Computed values

- ordered SnS1.5Se0.5 [No. 156], +3% biaxial strain in the (11-20) plane, other dimensions held: PBE0@PBE calculated band gap 2.0 eV